Simulation summary

## TmCrTeO6 (space group P-31c)
hybrid DFT (HSE06) results
remark: 4f levels left out
HSE06 band gap reduction on ferromagnetic spin alignment: 0.18 eV
FM-state bandgap (HSE06): 4.30 eV

## Cs2FeInF6 (space group Fm-3m)
hybrid DFT (HSE06) results
HSE06 band gap reduction on ferromagnetic spin alignment: 0.21 eV
FM-state bandgap (HSE06): 2.56 eV

## CsFeF5 (space group Immm)
hybrid DFT (HSE06) results
HSE06 band gap reduction on ferromagnetic spin alignment: 0.69 eV
FM-state bandgap (HSE06): 2.56 eV

## TlCrF3 (space group I4/mcm)
hybrid DFT (HSE06) results
HSE06 band gap reduction on ferromagnetic spin alignment: 0.17 eV
FM-state bandgap (HSE06): 2.27 eV